Task: estimate the LDA result for C8H9N3O2Se2 (P-1) (remark: doubtful).
Answer: hole conductivity effective mass (directional harmonic mean) 7.714 m_e

Q: What does rVV10 give for CH₃Cl₃Sn (#62) (remark: doubtful)?
A: The hole conductivity effective mass (directional harmonic mean) is 1.350 m_e.

Q: What does r2SCAN+D3(BJ)-ATM give for C3H6N8 (P-1) (at 2 GPa) (remark: doubtful)?
A: The hole conductivity effective mass (directional harmonic mean) is 3.220 m_e.

Q: What does rev-vdW-DF2 give for alpha-SnSe?
A: The hole conductivity effective mass (directional harmonic mean) is 0.266 m_e.
When it is measured, the hole mass is 0.15 m_e (orthorhombic, distorted NaCl).

Q: What does SOGGA11 give for GaBr2 (C2/m) (at 3 GPa)?
A: The hole conductivity effective mass (directional harmonic mean) is 0.870 m_e and the median photon energy hν for optical transitions is 6.839 eV.

Task: estimate the GLLB-SC result for InGaP2 (P3m1) (-1.5% biaxial strain in the (0001) plane).
Answer: hole conductivity effective mass (directional harmonic mean) 0.303 m_e

Q: What does SCAN give for ZnAg₂SiO₄ (#82) (remark: doubtful)?
A: The hole conductivity effective mass (directional harmonic mean) is 2.382 m_e.

Q: What does LDA give for Ba2Lu2O5 (P4/mmm) (remark: doubtful)?
A: The hole conductivity effective mass (directional harmonic mean) is 1.339 m_e.

Task: estimate the r2SCAN result for ZrHf₂Pb₂O₈ (#12) (pressure: 5 GPa).
Answer: hole conductivity effective mass (directional harmonic mean) 0.752 m_e and median photon energy hν for optical transitions 7.637 eV

Task: estimate the AM05 result for Zr₂N₂Te (#71) (remark: doubtful: the gap is so narrow that the bands may be inverted).
Answer: hole conductivity effective mass (directional harmonic mean) 0.677 m_e

Q: What does rev-vdW-DF2 give for Zr₂HfS₃Se₃ (#8) (biaxial ε∥ = +0.8%, (001) plane)?
A: The hole conductivity effective mass (directional harmonic mean) is 0.341 m_e, the E_strain is 1.257 meV per atom and the average in-plane stress (tensile positive) is 1.132 GPa.

Task: estimate the r2SCAN result for Li10SiP2Se12 (P42mc) (-0.5% uniaxial strain along [100]) (remark: doubtful).
Answer: hole conductivity effective mass (directional harmonic mean) 2.835 m_e

Task: estimate the r2SCAN+rVV10 result for Ge4SSe3 (Pm) (+1% uniaxial strain along [010]).
Answer: hole conductivity effective mass (directional harmonic mean) 1.281 m_e, E_strain 0.435 meV per atom and tension-positive uniaxial stress 0.574 GPa

Task: estimate the r2SCAN+D4 result for C₂H₆N₁₀O₂ (#2) (biaxial ε∥ = +2%, (001) plane) (remark: doubtful).
Answer: hole conductivity effective mass (directional harmonic mean) 5.873 m_e

Task: estimate the r2SCAN+D3(BJ) result for ordered AsSe₁.₅S₀.₅ (#8).
Answer: hole conductivity effective mass (directional harmonic mean) 0.283 m_e

Q: What does OFR2 give for Sc₂SnSe₄ (#166)?
A: The hole conductivity effective mass (directional harmonic mean) is 0.661 m_e.

Q: What does TM give for Xe (#225) (pressure: 4.5 GPa)?
A: The hole conductivity effective mass (directional harmonic mean) is 0.830 m_e.

Task: estimate the PBEsol result for bronze-phase TiO₂ (applied [001]–[010] shear of +2.25%) (remark: doubtful).
Answer: hole conductivity effective mass (directional harmonic mean) 3.769 m_e
Measurements on unstrained TiO2 (anatase, I41/amd) find a hole mass of 0.8 m_e (298 K).

Q: What does PBEsol give for γ-Ca₂SiO₄?
A: The hole conductivity effective mass (directional harmonic mean) is 3.557 m_e.

Q: What does GLLB-SC give for Pb3Be3S2Se4 (Cm) (-1.5% uniaxial strain along [010])?
A: The hole conductivity effective mass (directional harmonic mean) is 0.657 m_e.

Task: estimate the PBEsol result for TlY₂RbSe₄ (#187).
Answer: hole conductivity effective mass (directional harmonic mean) 0.599 m_e

Q: What does LDA give for SnCd₄Se₅ (#82) (lattice parameters set to Cd₄ZnSe₅ values)?
A: The hole conductivity effective mass (directional harmonic mean) is 3.721 m_e.

Q: What does r2SCAN give for chalcopyrite AlCuSe₂ (uniaxial [001] strain of -0.5%)?
A: The hole conductivity effective mass (directional harmonic mean) is 0.490 m_e, the E_strain is 0.102 meV per atom and the tension-positive uniaxial stress is -0.272 GPa.

Task: estimate the vdW-DF-cx result for BiScPb₂O₆ (#225) (remark: doubtful).
Answer: hole conductivity effective mass (directional harmonic mean) 1.620 m_e

Task: estimate the r2SCAN result for Zn₂CdMgS₄ (#160) (biaxial ε∥ = -1.5%, (0001) plane).
Answer: hole conductivity effective mass (directional harmonic mean) 0.593 m_e, E_strain 3.926 meV per atom and average in-plane stress (tensile positive) -1.846 GPa

Q: What does HSE06 give for Al6Si5 (R-3c) (at 5 GPa)?
A: The hole conductivity effective mass (directional harmonic mean) is 0.354 m_e.

Task: estimate the r2SCAN result for Zr₃SnPb₂O₉ (#123) (lattice parameters set to Pb₂SnTi₃O₉ values).
Answer: hole conductivity effective mass (directional harmonic mean) 0.420 m_e

Q: What does AM05 give for In₂AgLiSe₄ (#82) (+2% biaxial strain in (100), no Poisson relaxation)?
A: The hole conductivity effective mass (directional harmonic mean) is 0.346 m_e.

Q: What does PBEsol give for Al₂Zn₃S₅Se (#146) (+3% biaxial strain in (0001), no Poisson relaxation)?
A: The hole conductivity effective mass (directional harmonic mean) is 1.304 m_e, the median photon energy hν for optical transitions is 5.905 eV, the E_strain is 11.57 meV per atom and the average in-plane stress (tensile positive) is 3.066 GPa.

Task: estimate the PBEsol result for SnZnO₃ (#167).
Answer: hole conductivity effective mass (directional harmonic mean) 2.154 m_e

Q: What does r2SCAN give for CuBiSrS₂Se (#63) (lattice parameters set to SrYCuS₂Se values) (remark: doubtful)?
A: The hole conductivity effective mass (directional harmonic mean) is 1.142 m_e.

Q: What does PBEsol give for stannite Cu2ZnGeS4 (I-42m) (+3% uniaxial strain along [001], other dimensions held) (remark: doubtful: the gap is so narrow that the bands may be inverted)?
A: The hole conductivity effective mass (directional harmonic mean) is 0.203 m_e.